DFT results

crystal, case, theory, remark, neutral HfS removal energy at frozen geometry [eV]
"monoclinic HfO2(-111), initially bare, with O replaced by S at 3.1 per nm²", "recoil ejection of HfS from the surface, kick along the outward surface normal applied to HfS as a unit, bridging ligands included, 4 Hf-O, 1 Hf-S and 1 S-Hf surface bonds, Hf 1.48 Å beneath the topmost atom, 1.31 nm² supercell, T = 0 K", r2SCAN+rVV10 on r2SCAN geometries, not checked against measurements, 18.13